Simulation summary

orthorhombic As4 Pd4 Sr3 (Pmmm) / r²SCAN+rVV10 / G 39 GPa / Young modulus 101 GPa
Ba2MnB6O12 (R-3) / r²SCAN+U / calculated minimum direct band gap 4.39 eV
tetragonal Fe4 Mo4 Si7 (I4/mmm) / r2SCAN / average volume per atom 12.6 Å³ per atom
La3Al5O12 garnet, gap: HSE06, wavelength: 589, thickness: 500 / r²SCAN with independent particles and HSE06's gap, at long wavelengths / static refractive index in the independent-particle approximation 1.84 / independent-particle birefringence Δn in the long-wavelength limit 0.000
hexagonal Fe3 In1 Sn2 (P6/mmm) / r²SCAN+rVV10 / largest site-resolved magnetic moment 2.50 μ_B / net magnetization 0.00 T / magnitude of the spin polarization at the Fermi level 0.00 % / FM stabilisation energy against the most favourable competing order -18 meV per magnetic atom
Ba6ZrS8 (Fm-3m) / r²SCAN+rVV10 / G 26 GPa / Young modulus 65 GPa
Mg2AsF (P21/m) / AFQMC on the volume (with the RPA's size correction) / B_0 (AFQMC) 42.2 GPa / AFQMC atomic volume 16.90 Å³ per atom / relative change in cell volume on going from DFT to auxiliary-field QMC -0.5 %
orthorhombic Al2 Ru3 Si1 (Cmmm) / r2SCAN / bulk elastic modulus 242 GPa
rhombohedral Mg2 O6 Sb1 Sc1 (R3) / r2SCAN / volumetric mass density 4.68 g/cm3 / formation energy with respect to competing phases 16 meV per atom / cohesive energy of the solid 5.44 eV per atom
monoclinic Mg2 P3 Sr2 (C2/m) / HSE06 / calculated bandgap energy 1.10 eV
monoclinic Sb1 Se2 (C2/m) / vdW-DF-cx / exfoliation energy (E_exf) 26.7 meV Å⁻²
tetragonal Si2 Zr3 (P4/mbm) / r2SCAN / G 94 GPa / Young modulus 231 GPa
Ti3MoB4 (Pm) / r2SCAN / G 204.6 GPa / Young modulus 480 GPa
trigonal As2 Ca1 O6 (P-31m) / r2SCAN / G 73 GPa / Young modulus 184 GPa
cubic Gd3 In1 O6 (Ia-3) / r2SCAN / magnetic moment 0.00 Bohr magnetons per atom
cubic Pb13 Rh4 Sr3 (Pm-3n), (210)-oriented surface / r2SCAN / E_surf 0.65 J/m²
La3GdO (Pm-3m), (100) surface / r2SCAN / E_surf 0.82 J/m²
cubic Cs1 N2 Nb1 (Fd-3m) / r2SCAN / magnetic moment 0.00 Bohr magnetons per atom
orthorhombic Cu4 Ge4 Zr3 (Immm) / r2SCAN / bulk elastic modulus 143 GPa
hexagonal Fe6 Lu1 Sn6 (P6/mmm) / r2SCAN / volumetric mass density 9.01 g/cm3 / formation energy with respect to competing phases 59 meV per atom / cohesive energy of the solid 4.05 eV per atom / total DOS at the Fermi energy 0.42 per eV per atom
rhombohedral Al3 Fe4 Ti2 (R-3m) / PBEsol (remark: the magnetic order is undecided) / largest site-resolved magnetic moment 0.99 μ_B / net magnetization 0.32 T / magnitude of the spin polarization at the Fermi level 39 % / FM stabilisation energy against the most favourable competing order 2 meV per magnetic atom
cubic Bi1 Cs2 F6 Li1 (Fm-3m), (111)-oriented surface / r2SCAN (remark: perhaps lowered by a distortion) / E_surf 0.52 J/m²
orthorhombic Ag4 Al7 Ca3 (Immm) / r2SCAN / magnetic moment 0.00 Bohr magnetons per atom
tetragonal Ca1 Ge1 Li2 O4 (I-42m) / HSE06 / calculated bandgap energy 6.18 eV